With optB88-vdW, we obtain for a Sb atom occupying a Bi lattice site in Bi₃Y₄ (I4̄3d, cubic) (on 1 of 12 sublattice sites) an average DOS within approximately ±0.4 eV of the Fermi level of 0.926 states/eV per atom. Calculations on CuAl2-type In₂Ag with r²SCAN yield an average DOS within approximately ±0.4 eV of the Fermi level of 0.379 states/eV per atom. With GGA-PBEsol, we obtain for Cl substituting for S (next to 1 Nb and 2 Ta) in TaNb2WS8 (Pmm2) (1 in 16) an average DOS within approximately ±0.4 eV of the Fermi level of 0.448 states/eV per atom. With HSE12, we obtain for an Ag atom occupying a Pt lattice site (next to 2 In and 10 Pt) in InPt₅ (P6̄2m, hexagonal) (on 1 of 30 sublattice sites) an average DOS within approximately ±0.4 eV of the Fermi level of 0.609 states/eV per atom.